Computed values

P21/c Hf₀.₅Zr₀.₅O₂ with 6.25% of the cations replaced by Ga and 6.25% by P, 0 GPa, Hf₁₄Zr₁₄Ga₂P₂O₆₄ quasirandom supercell, single configuration; r²SCAN+rVV10; average dynamical charge of Ga, Born (transverse) 3.54 e; average dynamical charge of Hf, Born (transverse) 5.18 e; average dynamical charge of Zr, Born (transverse) 5.21 e; average dynamical charge of P, Born (transverse) 4.04 e; average dynamical charge of O, Born (transverse) -2.51 e